Computed values

1. F on O's site in amorphous In-Ga-Zn oxide (In:Ga:Zn = 4:1:1), at an O site originally bonded to In at 2.05 Å, In at 2.18 Å, In at 2.26 Å, In at 2.46 Å: DD-PBE0 (remark: a learned potential made the glass; not checked against measurements; one site in one model) Fermi level, counted upwards from the conduction band minimum, at which the ion takes two electrons and parts into a neutral O vacancy and a distant ion (charge +1) 0.71 eV
2. substitutional Cl at the O site in a-InGaZnO with In:Ga:Zn = 3:2:1, at an O site originally bonded to Ga at 1.89 Å, Zn at 1.94 Å, In at 2.18 Å, In at 2.49 Å: DD-PBE0 (remark: a learned potential made the glass; not checked against measurements; one site in one model; includes a lasting rearrangement of the glass) Fermi level, counted upwards from the conduction band minimum, at which the ion takes two electrons and parts into a neutral O vacancy and a distant ion (charge +1) 0.38 eV